Calculated properties

Within r2SCAN+rVV10, polar orthorhombic (Pca21) HfO2 with Si on 6.25% of the cation sites and Sn on 6.25% of the cation sites (stress-free, one quasi-random Hf28Si2Sn2O64 cell, single domain, axis 1 the long one and 3 along the polarization as counted from fluorite) (remark: not checked against measurements; the polar phase is strongly distorted) is found to have an e33 of -2.37 C/m², an e31 of -2.60 C/m², an e32 of -1.45 C/m², an e15 of -0.40 C/m² and an e24 of 0.68 C/m². The band of the O-H stretch of hydrogen-bonded OH bonded to two Zr (one mode per cell) at the reacting site before the step O-H* + O-HfCl3* → (O)2HfCl2* + HCl (earlier: HfCl4 binds at O-H and loses Cl as HCl) on hydroxylated monoclinic ZrO2(-111), with 4.5 bridging OH per nm² (1.3 nm² cell) was studied in r2SCAN+rVV10 (remark: such values missed their lab check in r2SCAN+rVV10; rough for a hydrogen-bonded group), where its anharmonic frequency (Morse estimate) equals 3422 1/cm.